{"compound": "BaAc2AgO5", "space_group": "P4/mbm", "method": "r2SCAN meta-GGA", "density [g/cm³]": 8.27, "energy above competing phases [meV/atom]": 85, "cohesive energy [eV/atom]": 5.56}